Task: estimate the r2SCAN+rVV10 result for the ligand transfer F* + AlCl(CH3)2 → CH3* + AlFCl(CH3), which hands CH3 to a top Zn atom (originally bonded to 5 F; already with 1 CH3 in place of as many F) on (110) ZnF₂ (1.65 nm² cell) (remark: other bonds change too; the ligand ends on another atom).
Answer: d(C-Zn) in the product for the intended bond 3.24 Å